Calculated properties

Task: estimate the r²SCAN result for heavily carbon-doped Si$_3$Ge (P-4m2) with 4.17% silicon-site substitution (1.5×10²¹ cm⁻³) (ordered alloy, periodic array of neutral dopants, site beside 4 Si, at the undoped r2SCAN lattice, a competing form, moved to the site beside 2 Si and 2 Ge, site symmetry mm2) (remark: not checked against measurements).
Answer: excess energy over the preferred structure with the dopant on a site of -42m symmetry 0.260 eV, interatomic distance from C averaged over its first nearest neighbors (1NN) 2.068 Å, length of the shortest bond to carbon 2.006 Å, d$_{max}$(C–NN) 2.130 Å and off-site displacement of the carbon atom 0.04 Å